First-principles data

1. PbS2 (I4/mcm): ωB97X volume 24.6 Å³/atom